First-principles data

(Li, V) co-doped layered hexagonal AlN with 8.33% Li and 8.33% V on the cation sites, layers held flat, stress-free, one quasi-random Al40Li4V4N48 cell by HSE06 on r2SCAN+rVV10 geometries (remark: not checked against measurements; a structure wasn't relaxed in its final electronic state; a structure has almost no gap, so the k-mesh may be too coarse) -> energy relative to the wurtzite phase 76.6 meV per formula unit
(Na, Ga) co-doped layered hexagonal ZnO with 8.33% Na and 8.33% Ga on the cation sites, layers held flat, stress-free, one quasi-random Zn40Na4Ga4O48 cell by HSE06 on r2SCAN+rVV10 geometries (remark: not checked against measurements) -> energy relative to the wurtzite phase 93.8 meV per formula unit